{"formula": "thorium monosilicide (ThSi)", "sg": "P63/mmc", "case": "-3% [0001] uniaxial strain", "xc": "GGA-PBEsol", "mean Fermi velocity [10⁵ m/s]": 2.592, "uniaxial stress, positive in tension [GPa]": -5.833}
{"formula": "CdAl", "sg": "R-3m", "xc": "r2SCAN meta-GGA", "remark": "doubtful", "mean Fermi velocity [10⁵ m/s]": 15.65}
{"formula": "AuAlO2", "sg": "P3m1", "xc": "LDA+U", "mean Fermi velocity [10⁵ m/s]": 1.445}
{"formula": "PdAu2Bi", "sg": "P3m1", "case": "at 8 GPa", "xc": "DFT-LDA", "remark": "doubtful", "mean Fermi velocity [10⁵ m/s]": 7.952}
{"formula": "PdAu", "sg": "R-3m", "case": "ε_biax = +1% in the (0001) plane, all other strains zero", "xc": "GGA-PBEsol", "mean Fermi velocity [10⁵ m/s]": 4.892, "energy relative to the unstrained cell [meV/atom]": 3.897, "mean in-plane stress, positive in tension [GPa]": 3.837}
{"formula": "elemental selenium (Se)", "sg": "Pm-3m", "case": "+2.4% (001) biaxial strain", "xc": "GGA-PBEsol", "remark": "doubtful", "mean Fermi velocity [10⁵ m/s]": 15.31, "energy relative to the unstrained cell [meV/atom]": 13.49}
{"formula": "AgSbTeSe", "sg": "R3m", "xc": "WC", "mean Fermi velocity [10⁵ m/s]": 5.147}
{"formula": "NiSc", "sg": "Pm-3m", "case": "-3% (001) biaxial strain", "xc": "MS2", "mean Fermi velocity [10⁵ m/s]": 6.076}
{"formula": "Pt2SbAs", "sg": "P-6m2", "case": "+2% (0001) biaxial strain", "xc": "r2SCAN meta-GGA", "mean Fermi velocity [10⁵ m/s]": 7.639}
{"formula": "Zn", "sg": "Fmmm", "xc": "GGA-PBEsol", "remark": "doubtful", "mean Fermi velocity [10⁵ m/s]": 15.38}
{"formula": "HfMoN2", "sg": "P-3m1", "xc": "DFT-LDA", "remark": "doubtful", "mean Fermi velocity [10⁵ m/s]": 3.546}
{"formula": "In2AsN", "sg": "P-4m2", "case": "-3% biaxial strain in the (001) plane, other dimensions held", "xc": "vdW-DF", "mean Fermi velocity [10⁵ m/s]": 3.001, "energy relative to the unstrained cell [meV/atom]": 19.48, "mean in-plane stress, positive in tension [GPa]": -4.643}
{"formula": "L12 PtNi3", "sg": "Pm-3m", "xc": "r2SCAN meta-GGA", "remark": "doubtful", "mean Fermi velocity [10⁵ m/s]": 2.647}
{"formula": "L11 NiCu", "xc": "DFT-LDA", "mean Fermi velocity [10⁵ m/s]": 3.515}
{"formula": "nickel monoaluminide (NiAl)", "sg": "P63/mmc", "xc": "GGA-PBE", "remark": "doubtful", "mean Fermi velocity [10⁵ m/s]": 5.688}
{"formula": "hafnium(IV) telluride (HfTe2)", "sg": "P-3m1", "xc": "revTPSS", "remark": "doubtful", "mean Fermi velocity [10⁵ m/s]": 5.191}
{"formula": "fcc metallic silver", "xc": "r2SCAN meta-GGA", "mean Fermi velocity [10⁵ m/s]": 14.68, "shear modulus (Hill average) [GPa]": 29.78, "Young's modulus (Hill average) [GPa]": 81.59, "elastic constant C11 [GPa]": 125.7, "elastic constant C12 [GPa]": 94.05, "elastic constant C44 [GPa]": 45.43, "measured": "shear modulus = 27 GPa (isotropic), Young's modulus = 83 GPa (fcc), C11 = 124 GPa (fcc, 298 K), C12 = 93.7 GPa (single crystal, 298 K), C44 = 45.4 GPa (fcc, single crystal, 298 K, adiabatic)"}
{"formula": "RuRh", "sg": "R-3m", "case": "-2.25% biaxial strain in the (11-20) plane, other dimensions held", "xc": "GGA-PBE", "mean Fermi velocity [10⁵ m/s]": 6.193, "energy relative to the unstrained cell [meV/atom]": 33.59, "mean in-plane stress, positive in tension [GPa]": -18.09}
{"formula": "L12 Pd3Au", "sg": "Pm-3m", "case": "+2% biaxial strain in the (110) plane, other dimensions held", "xc": "GGA-PBE", "remark": "doubtful", "mean Fermi velocity [10⁵ m/s]": 2.394}
{"formula": "titanium(IV) selenide (TiSe2)", "sg": "P-3m1", "case": "at the lattice parameters of SnSe2", "xc": "LDA (VWN)", "mean Fermi velocity [10⁵ m/s]": 2.014}
{"formula": "CuAl", "sg": "P4/mmm", "xc": "GGA-PBEsol", "remark": "doubtful", "mean Fermi velocity [10⁵ m/s]": 8.609}
{"formula": "β-LiAg", "sg": "Pm-3m", "xc": "PW91", "remark": "doubtful", "mean Fermi velocity [10⁵ m/s]": 9.980}
{"formula": "Ta2SiGe", "sg": "Pmmm", "xc": "PW91", "remark": "doubtful", "mean Fermi velocity [10⁵ m/s]": 7.050}
{"formula": "L10 AuCu", "case": "+0.5% (001) biaxial strain", "xc": "GGA-PBEsol", "remark": "doubtful", "mean Fermi velocity [10⁵ m/s]": 9.375, "energy relative to the unstrained cell [meV/atom]": 0.585}
{"formula": "PtGeSeTe", "sg": "P4/mmm", "xc": "DFT-LDA", "mean Fermi velocity [10⁵ m/s]": 9.541}
{"formula": "HgInO2", "sg": "P4mm", "case": "at the lattice parameters of AuInO2", "xc": "PBE+D3(BJ)", "remark": "doubtful", "mean Fermi velocity [10⁵ m/s]": 4.757}
{"formula": "CdSiSb2", "sg": "P4/mmm", "case": "at the lattice parameters of CuSiSb2", "xc": "GGA-PBE", "remark": "doubtful", "mean Fermi velocity [10⁵ m/s]": 10.68}
{"formula": "IrAl3", "sg": "R-3m", "case": "-0.8% [1-100] uniaxial strain", "xc": "r2SCAN meta-GGA", "remark": "doubtful", "mean Fermi velocity [10⁵ m/s]": 6.757}
{"formula": "PbGaSnH", "sg": "P3m1", "xc": "GGA-PBE", "mean Fermi velocity [10⁵ m/s]": 5.670}
{"formula": "NiAg3", "sg": "P4/mmm", "case": "-1% [110] uniaxial strain", "xc": "LAK", "mean Fermi velocity [10⁵ m/s]": 6.083}
{"formula": "delafossite PdCoO2", "sg": "R-3m", "xc": "vdW-DF", "mean Fermi velocity [10⁵ m/s]": 3.645}
{"formula": "TiWN2", "sg": "P-6m2", "case": "+2% (0001) biaxial strain", "xc": "rev-vdW-DF2", "mean Fermi velocity [10⁵ m/s]": 2.780}